First-principles data

TPSS gives Ti5NbN6 (P-3m1) a D(E) averaged from about 0.4 eV below to about 0.4 eV above EF of 0.423 states/eV per atom.

HSEsol gives a slab model of the (112̄0) surface of Sb (about 11 Å thick, with Ge for the outermost Sb) a calculated Eg of 0.00 eV.

DFT (PBEsol) predicts that Bi substituting for Mo in Mg2MoN2Cl (P-6m2) (1 in 4) has a unit cell dimension a of 3.178 Å, a length of lattice vector c of 9.451 Å, an average bond length at the dopant site (6 nearest neighbors) of 2.425 Å and a lattice volume change on a per-atom basis of 5.510 %.

DFT (PBEsol) predicts that the (100) face of TaNbSe₈ (tantalum niobium selenide) (P422, No. 89) (5.9 Å film) has a surface energy γ of 0.19 J m-2.